First-principles data

GaIr₃Sc₄ (space group P4/mmm, tetragonal) | r2SCAN | reflectance trough wavelength 470 nm | reflectance at the dip minimum 31 %
Ag₃AsMo₃O₁₃ (space group P1̄, triclinic) | HSE06 | theoretical VBM–CBM gap 2.81 eV
CdPdBr5 (space group C2/c) | r2SCAN+rVV10 | Cd 4d electron count per atom (filled states) 10 | occupied Cd 4d band center relative to the Fermi level -8.00 eV | Pd 4d electron count per atom (filled states) 8.7 | occupied Pd 4d band center relative to the Fermi level -3.25 eV | Br 4p electron count per atom (filled states) 5.4 | occupied Br 4p band center relative to the Fermi level -2.43 eV
BrS₃Tl (space group P1̄, triclinic) | r2SCAN+SOC | VB spin splitting 0.00 meV | valence-band spin-splitting strength αv 0.00 eV Å | CB spin splitting 0.00 meV | spin-splitting strength α in the conduction band 0.00 eV Å
TiRuRh6 (space group P4/mmm) | r2SCAN | magnetisation μ0M 0.17 T | spin polarization ratio at the Fermi level 24 %
CeO₄Rb₅ (space group Cmmm, orthorhombic) | r2SCAN+rVV10 | number of electrons per f.u. not assigned to any atom 0.29
CuNiSn₄ (space group P4/mmm, tetragonal) | r2SCAN | D(EF) 0.36 per eV per atom
Co₆Mn₆Y (space group Immm, orthorhombic) | r2SCAN | theoretical VBM–CBM gap 0.00 eV
Tb2Ti3Si4 (space group P41212) | r2SCAN | imaginary part of the interband dielectric function at 3 eV 13 | imaginary part of the interband dielectric function at 5 eV 11
H₂InRb (space group Cmcm, orthorhombic) | r2SCAN | Rb 4p electron count per atom (filled states) 6.0 | occupied Rb 4p band center relative to the valence band maximum -12.23 eV | In 5s electron count per atom (filled states) 1.1 | occupied In 5s band center relative to the valence band maximum -6.24 eV | In 5p electron count per atom (filled states) 2.3 | occupied In 5p band center relative to the valence band maximum -2.55 eV
RbHgGeSe3 (space group C2/m) | r2SCAN+rVV10 | E_form -0.61 eV atom⁻¹
high-temperature clinopyroxene CrLiO₆Si₂ | r2SCAN+U | Cr 3d electron count per atom (filled states) 4.0 | occupied Cr 3d band center relative to the valence band maximum -2.00 eV | Si 3p electron count per atom (filled states) 0.9 | occupied Si 3p band center relative to the valence band maximum -5.25 eV | O 2p electron count per atom (filled states) 5.2 | occupied O 2p band center relative to the valence band maximum -3.48 eV